{"compound": "Ga2SnSrZn(100) slab", "space_group": "Imm2, No. 44", "system": "4.5 Å thick", "method": "HISS", "remark": "doubtful: it includes the strain energy of another functional's geometry", "surface energy γ [J m⁻²]": 0.67}
{"compound": "ordered In0.6Ga0.4P0.8As0.2", "space_group": "Cm, No. 8", "system": "Sn_Ga defect (site 2 of 2), site fraction 1/6", "method": "BEEF-vdW", "computed width of the largest electronic gap close to EF [eV]": 0.480, "computed ε(lowest unoccupied) − ε(highest occupied) [eV]": 0.000}